DFT results

Σ59 (7-13)[11-2] symmetric tilt grain boundary in CsCl-type RhAl
functional: RPBE
remark: not checked against measurements
work of separation: 2.56 J/m²

an adlayer of atomic Cl on Ru(0001), 1.02 nm² cell
functional: optB88-vdW//rev-vdW-DF2
mean formation energy per adsorbate (1.0 per nm², against Cl2(g)): -2.57 eV
mean formation energy per adsorbate (2.9 per nm², against Cl2(g)): -2.58 eV
mean formation energy per adsorbate (3.9 per nm², against Cl2(g)): -2.59 eV
mean formation energy per adsorbate (5.9 per nm², against Cl2(g)): -2.50 eV
mean formation energy per adsorbate (6.9 per nm², against Cl2(g)): -2.43 eV
mean formation energy per adsorbate (7.9 per nm², against Cl2(g)): -2.31 eV

gaseous TaO(NH2), name: amidooxotantalum
functional: B2GP-PLYP-D3(BJ)//ωB97X-D3(BJ)
electronic energy of the triplet relative to the singlet: 0.33 eV

O vacancy at the 180° domain wall on (010) in polar orthorhombic (Pca2₁) Hf0.5Zr0.5O2, with the tetragonal pattern kept and the polar layers in register, cations ordered in planes that alternate along c, charge +2, defect at (0.25, 0.25, 0.25) of the non-polar parent's cell, 4-fold O site, one defect per 53 Å² of wall
functional: PBEsol on r²SCAN+rVV10 geometries
remark: not checked against measurements; uncorrected for its images' field, which can attract the wall
size of its energy difference between the two domains: 0.065 eV

a-SiO2 slab with 4.1 surface OH per nm², bis(cyclopentadienyl)dihydridomolybdenum adsorbed on a full inhibitor layer of (dimethylamino)trimethylsilane (bound by SiMe3(NMe2) + H* → SiC3H9* + C2H7N; 2.8 per nm²), less one molecule per cell,, 1.45 nm² cell, gas at 10 Pa
functional: transition-state theory on rev-vdW-DF2//r²SCAN+rVV10
remark: not checked against measurements; one patch of a glass that a learned potential made; the slab has a lower form; with estimated vibrations
log10 of the equilibrium fractional coverage by the intact molecule, ignoring reactions (250 °C): -7.5

zinc-blende indium phosphide, V_In–N_P pair, in its lowest form at each charge
functional: DFT-r2SCAN
lowest principal value of the elastic dipole (positive if it expands the crystal) (charge -3, Fermi level at the valence band top): -15.9 eV
middle principal value of the elastic dipole (positive if it expands the crystal) (charge -3, Fermi level at the valence band top): -15.9 eV
highest principal value of the elastic dipole (positive if it expands the crystal) (charge -3, Fermi level at the valence band top): -10.8 eV

free-standing (101) slab of polar orthorhombic (Pca21) Hf0.5Zr0.5O2 with 8 cation layers, polar axis c, Hf and Zr in alternate planes, 1×2 cell, with 3 × (F⁻ added on the positive face and O replaced by F on the negative face) per 74 Å² cell
functional: r²SCAN+rVV10
remark: not checked against measurements
change from the bulk in the spacing between cation layers 1 and 2 (counted from the polarization's positive face): -10.2 %
change from the bulk in the spacing between cation layers 2 and 3 (counted from the polarization's positive face): 3.6 %
change from the bulk in the spacing between cation layers 3 and 4 (counted from the polarization's positive face): -4.1 %
change from the bulk in the spacing between cation layers 4 and 5 (counted from the polarization's positive face): 1.7 %
change from the bulk in the spacing between cation layers 5 and 6 (counted from the polarization's positive face): -3.6 %
change from the bulk in the spacing between cation layers 6 and 7 (counted from the polarization's positive face): 4.0 %

the gas-phase addition VOCl3 + N2H4 → V(NH2NH)(OH)Cl3
functional: ωB97X-D3(BJ)
Hirshfeld charge on the V in the first reactant: 0.45 e
H-N distance (reacting bond in the second reactant): 1.02 Å
H-N Mayer bond order (reacting bond in the second reactant): 0.99

gas-phase dissociation triaz → (CH3)2CHNN + NiPr, parent molecule: the neutral radical of the 1,3-diisopropyltriazenido ligand
functional: r²SCAN-D4//ωB97X-D3(BJ)
remark: not checked against measurements
bond dissociation energy at 0 K: 1.83 eV

amorphous ternary oxide containing gallium and zinc in a mole ratio of 5 to 1, O atom (bonded to 2 Ga and 1 Zn; 2.37 Å from the defect) at an O vacancy holding one H (charge -1; as H on metal; the missing O was bonded to 3 Ga; nearest metals Ga at 1.3 Å, Ga at 2.0 Å, Ga at 2.4 Å, Ga at 3.0 Å and Ga at 3.5 Å)
functional: HSE06 on r²SCAN geometries
remark: such values missed their lab check; a learned potential made the glass; metals trap two of the electrons, and in HSE06 such forms are almost never as stable as charge +1
quadrupole coupling C_Q of ¹⁷O: 4.73 MHz

gas-phase reaction GaF2Cl → GaFCl + F
functional: PBE0-D3(BJ)
Ga-F distance to the leaving ligand in the reactant: 1.720 Å
total Wiberg-Mayer bond order to the leaving ligand: 0.72
relaxed force constant of the bond that breaks: 459 N/m
Bader charge on the leaving ligand in the reactant: -0.70 e
electronic dissociation energy to unrelaxed fragments: 496 kJ/mol

InAs (F-43m) with C on 6.25% of the As sites (1.1×10²¹ cm⁻³), periodic array of neutral dopants, at the undoped r2SCAN+rVV10 lattice
functional: DFT-r2SCAN
remark: not checked against measurements
mean linear lattice strain if the cell were freed: -1.072 %
linear lattice strain per dopant density: -9.65 Å³
computed change in the band gap from the dopants' lattice strain alone: 0.177 eV

aqueous-phase scission of the silicon–germanium bond in SiH(OH)2-GeH3 (a molecular model for SiGe) by the F⁻ ion, 3 further explicit waters, etchant at 1 mol/L, associative path
functional: r²SCAN-D4/SMD//B3LYP-D4
remark: this method missed its lab check; ωB97M-V's barriers for Ge and SiGe are far above those from measured etch rates
Gibbs energy barrier at 25 °C (largest rise from the reactants or any minimum reached first): 36.3 kJ/mol
log10 of the Eyring rate per bond in s⁻¹ (25 °C, 1 mol/L of etchant): 6.4

free-standing (111) slab of polar orthorhombic (Pca21) HfO2 with 5 cation layers, polar axis c, at -3% biaxial strain, bare, faces named by its polarization as cut
functional: one-shot HSE06 on r²SCAN+rVV10 orbitals and geometries
remark: not checked against measurements
energy of the equally strained crystal that it was cut from relative to the bulk monoclinic (P21/c) phase without strain: 164.1 meV per cation

SiH3N(C(CH3)(NCH(CH3)2))(CH(CH3)2)(ad) on the (100) face of CoSi ending in a mixed Co–Si layer
functional: detailed balance with unit sticking on r²SCAN+rVV10//rev-vdW-DF2
remark: the same calculation in rev-vdW-DF2 missed its lab check on binding energies; some starts fell apart, so it may be short-lived; the slab's lower magnetic state isn't used
log10 of the desorption rate constant in s⁻¹ (200 °C): -9.7
log10 of the desorption rate constant in s⁻¹ (300 °C): -4.5
log10 of the desorption rate constant in s⁻¹ (400 °C): -0.9

H_i in a-In-Zn-O (In:Zn = 5:1), 174-atom sample no. 2
functional: DD-PBE0
remark: a learned potential made the glass; the activation energy is too high, to judge by measurements
long-range migration barrier from the deepest site (charge +1): 1.17 eV